DFT results

rev-vdW-DF2 predicts that a cycloocta-1,5-diene adlayer on Cu(111) (0.9 nm² cell, cod: 1,5-cyclooctadiene) (remark: at best metastable in rev-vdW-DF2; a forced packing, past saturation) has a work function at a coverage of 4.4 per nm² of 3.71 eV and a mean Bader partial charge summed over each adsorbate, at 4.4 adsorbates per square nanometer of -0.15 e.

rev-vdW-DF2//r2SCAN+rVV10 predicts that the reaction SiMe2(nBu)(NMe2) → SiMe2(nBu)* + NMe2* (SiMe2(nBu)(NMe2) = butyl(dimethylamino)dimethylsilane) on amorphous Al2O3 with 7.2 OH/nm² (2.22 nm² cell) (remark: not checked against measurements; one patch of a glass that a learned potential made; the slab has a lower form) has a reaction energy before product desorption, relative to the separated reactants of 0.10 eV.

r2SCAN gives an O atom (bonded to 2 In and 1 Ga; to 3 In and 1 Ga without the defect; 2.39 Å from the defect) at an O vacancy (charge +2; the missing O was bonded to 2 In and 1 Zn; nearest metals In at 2.2 Å, In at 2.5 Å, Zn at 2.7 Å, Ga at 3.4 Å and Ga at 3.5 Å) in amorphous In-Ga-Zn oxide (In:Ga:Zn = 1:3:2) (remark: such values missed their lab check; a learned potential made the glass; includes a lasting rearrangement of the glass; the sign means little, as η is near 1) an electric quadrupole coupling constant C_Q of the O-17 nucleus of 4.05 MHz and a quadrupolar asymmetry parameter η_Q of 0.90.

optB88-vdW//rev-vdW-DF2 predicts that adsorbed HCHO on the Mo–Si-terminated t-MoSi2(110) surface (t = tetragonal) (remark: the same calculation in rev-vdW-DF2 missed its lab check) has an adsorption energy (negative values indicate binding) of -1.90 eV and a formation energy referenced to gas-phase CH4, H2O and H2 of 0.37 eV.